| crystal | case | method | remark | molecular adsorption energy (negative if bound) [eV] |
|---|---|---|---|---|
| bare TiN(100) | Mo(CO)6 adsorbed on a full inhibitor layer of butanoic acid (bound by nPrCOOH → C4H7O2* + ½ H2; 5.6 per nm²), less one molecule per cell,, 1.78 nm² cell | r²SCAN+rVV10 | not checked against measurements | -0.39 |
| bare c-TaN(100) (distorted) | acetylacetone (enol) adsorbed, 1.54 nm² periodic slab model | rev-vdW-DF2//r²SCAN+rVV10 | not checked against measurements; a structure isn't fully relaxed; its electronic state is in doubt; the ideal slab's distortion is peculiar to this cell | -3.02 |
| hydroxylated hexagonal La2O3(0001), with 10.0 OH per nm² | tetrakis(dimethylamido)hafnium adsorbed, 1.20 nm² cell | r²SCAN+rVV10 | not checked against measurements; includes a rearrangement of the surface; the slab has a lower form; the surface has many forms, and lower ones may exist | -2.03 |
| bare W(110) | tetrakis(dimethylamido)hafnium adsorbed on a full inhibitor layer of (3-aminopropyl)triethoxysilane (bound by APTES → SiC7H18NO2* + C2H5O*; 1.3 per nm²), 1.48 nm² cell | optB88-vdW//r²SCAN+rVV10 | not checked against measurements; its electronic state is in doubt; the reference layer relaxed to a lower form | -0.91 |
| non-crystalline HfO₂ with 6.7 surface OH groups per square nanometer | methoxo(methyl)bis(methylcyclopentadienyl)hafnium adsorbed on a full inhibitor layer of ethanol (bound by EtOH + OH* → C2H5O* + H2O; 5.9 per nm²), 1.19 nm² periodic slab model | rev-vdW-DF2//r²SCAN+rVV10 | not checked against measurements; one patch of a glass that a learned potential made | -0.72 |
| bare Pt(111) | (ethylcyclopentadienyl)(pyrrolyl)ruthenium adsorbed, 1.07 nm² cell | rev-vdW-DF2//r²SCAN+rVV10 | this method missed its lab check on desorption; a lower, reacted state exists; its electronic state is in doubt | -1.94 |
| clean copper (111) surface | tris(dimethylamino)silane adsorbed on a full inhibitor layer of butanethiol (bound by BuSH → C4H9S* + ½ H2; 6.1 per nm²), 1.48 nm² periodic slab model | rev-vdW-DF2//r²SCAN+rVV10 | not checked against measurements | -0.40 |
| clean iridium (111) surface | MoO2Cl2 adsorbed on a full inhibitor layer of (dimethylamino)trimethylsilane (bound by SiMe3(NMe2) → SiC5H14N* + ½ H2; 1.9 per nm²), less one molecule per cell,, 1.59 nm² periodic slab model | rev-vdW-DF2//r²SCAN+rVV10 | not checked against measurements | -2.04 |
| clean (110) surface of NiAl | bis(ethylcyclopentadienyl)ruthenium adsorbed on a full inhibitor layer of aniline (bound by aniline → C6H6N* + ½ H2; 4.3 per nm²), less one molecule per cell,, 0.92 nm² periodic slab model | optB88-vdW//r²SCAN+rVV10 | not checked against measurements; crowded by its periodic images | -1.08 |
| bare Ru(10-10) | tetrakis(dimethylamido)hafnium adsorbed on a full inhibitor layer of (dimethylamino)trimethylsilane (bound by SiMe3(NMe2) → SiC5H14N* + ½ H2; 2.2 per nm²), 0.92 nm² cell | rev-vdW-DF2//r²SCAN+rVV10 | not checked against measurements; crowded by its periodic images; its electronic state is in doubt; r2SCAN+rVV10's magnetism here may be an artefact; the inhibitors move aside, over an unknown barrier | -0.93 |
| non-crystalline Ta₂O₅ with 4.7 surface OH groups per square nanometer | tricarbonyl(trimethylenemethane)ruthenium adsorbed on a full inhibitor layer of butylphosphonic acid (bound by BuPO3H2 + OH* → PC4H10O3* + H2O; 4.7 per nm²), less one molecule per cell,, 1.27 nm² periodic slab model | r²SCAN+rVV10 | not checked against measurements; one patch of a glass that a learned potential made; the reference layer relaxed to a lower form; the slab has a lower form | -0.67 |
| amorphous Si3N4 with 4.3 NH2 and 4.3 NH per nm², carrying the product of N-H* + Ru(acac)3 → N-Ru(acac)2* + Hacac | H2 adsorbed, 2.33 nm² periodic slab model | r²SCAN+rVV10 | not checked against measurements; one patch of a glass that a learned potential made; the slab has a lower form | -0.10 |
| clean molybdenum (110) surface | MoO2Cl2 adsorbed on a full inhibitor layer of (dimethylamino)dimethyl(octyl)silane (bound by SiMe2(nOct)(NMe2) → SiC12H28N* + ½ H2; 2.6 per nm²), 1.54 nm² periodic slab model | optB88-vdW//r²SCAN+rVV10 | not checked against measurements; the adsorbed precursor is ionized, so this holds only at about one per cell | -1.46 |
| Ru(0001) surface covered by disordered RuO₂ with 3.8 OH/nm² (Ru native-oxide model) | HfCl4 adsorbed on a full inhibitor layer of butanethiol (bound by BuSH + OH* → C4H9S* + H2O; 3.8 per nm²), less one molecule per cell,, 1.57 nm² periodic slab model | r²SCAN+rVV10 | not checked against measurements; includes a rearrangement of the surface; its electronic state is in doubt; one patch of a glass that a learned potential made; the reference layer relaxed to a lower form | -1.76 |
| hydroxylated rutile-type SnO₂(110) with 4.7 μ1-OH and 4.7 μ2-OH per nm² | (cyclopentadienyl)tris(dimethylamido)hafnium adsorbed, 1.29 nm² periodic slab model | HSE06-D3(BJ)//r²SCAN+rVV10 | not checked against measurements; an electron probably moves on adsorption; sensitive to the slab's thickness | -1.01 |
| non-crystalline Al₂O₃ with an areal fluorine density of 7.2 atoms nm⁻² | bis(ethylcyclopentadienyl)ruthenium adsorbed, 1.11 nm² periodic slab model | r²SCAN+rVV10 | not checked against measurements; one patch of a glass that a learned potential made; the slab has a lower form | -1.27 |